Computed values

Task: estimate the HSE06 result for Al3 Co1 O6 (space group R3, no. 146).
Answer: calculated VBM–CBM gap 4.77 eV

Task: estimate the r2SCAN result for Au2 Ge1 Ni1 (space group P21, no. 4) (spin polarisation off).
Answer: E_form -0.07 eV/atom

Task: estimate the r2SCAN result for Be1 Cs2 O2 (space group I4/mmm, no. 139).
Answer: cell volume per atom 24.4 Å³/atom

Task: estimate the HSE06 result for F7 Ga1 Zr1 (space group Cmme, no. 67).
Answer: calculated VBM–CBM gap 7.81 eV

Q: What does r2SCAN give for the (001) surface of KYHfS4 (space group Pmma)?
A: The ionization energy is 4.27 eV.

Task: estimate the r2SCAN result for In10 Nb3 Ta1 (space group Amm2, no. 38).
Answer: D_calc 8.82 g/cm^3, signed distance to the hull of all other phases (positive above) 0 meV/atom, E_coh 3.76 eV/atom and density of states at the Fermi energy 0.44 per eV per atom

Q: What does r2SCAN give for Ca1 N7 (space group R-3m, no. 166)?
A: The cell volume per atom is 21.4 Å³/atom.

Task: estimate the r2SCAN result for Al11 Li1 Na10 O22 (space group Cm, no. 8).
Answer: STH binding energy 1.02 eV and separation between the STH level and the top of the valence band 2.18 eV

Q: What does r2SCAN give for B2 Ho1 Os3 (space group P6/mmm, no. 191)?
A: The D_calc is 15.84 g/cm^3 and the density of states at the Fermi energy is 0.459 per eV per atom.

Task: estimate the r2SCAN result for the (20-21) surface of Ti3N2S (space group P63/mmc).
Answer: surface energy γ 1.54 J m⁻²

Task: estimate the r2SCAN result for Li2 O7 W2 (space group P21/c, no. 14).
Answer: D_calc 5.95 g/cm^3, signed distance to the hull of all other phases (positive above) 32 meV/atom and E_coh 5.90 eV/atom

Task: estimate the r2SCAN result for the (012) surface of Al1 F7 Hf1 (space group P21/c, no. 14).
Answer: surface energy γ 0.85 J m⁻²